Calculated properties

## Hf_Zn with added H near the a-Al₂O₃/a-InGaZn₄O₇ interface, 2.3 Å from interface 1 on the amorphous InGaZn₄O₇ side
HISS results
remark: one site in one model; a metastable level in HSE06; the glass itself may hold the carrier; the same calculation in HSE06 missed its lab check
(+3/+2) charge transition level above the VBM of amorphous InGaZn₄O₇: 3.21 eV

## extra O atom at an interstitial site near the amorphous HfO₂/amorphous InGaZn₄O₇ interface, 3.1 Å into the amorphous InGaZn4O7 from interface 1, bonded to 1 Ga + 1 In + 2 Zn at charge 0, bonded to 1 Ga + 1 In + 2 Zn at charge -2
HSE results
remark: one site in one model; the glass itself may hold the carrier; includes a wider rearrangement of the stack; this method missed its lab check
(0/-2) charge transition level above the VBM of amorphous InGaZn₄O₇: 1.92 eV
CTL (0/-2) depth below the a-InGaZn₄O₇ CBM: 0.55 eV
(0/-2) charge transition level above the VBM of amorphous HfO₂: 1.62 eV
CTL (0/-2) depth below the a-HfO₂ CBM: 3.93 eV